Simulation summary

Task: estimate the OFR2 result for Cr2Co3Cu (P4/mmm) (remark: doubtful: it includes the strain energy of another functional's geometry).
Answer: E_form 0.14 eV atom⁻¹